Simulation summary

With DFT (r2SCAN), we obtain for (10-11) cleavage of Bi (R-3m, rhombohedral) (A7 structure, cut between atomic planes 2.01 Å apart) a density of broken bonds of 15.2 per nm² and a longitudinal elastic stiffness along the plane's normal of 58 GPa.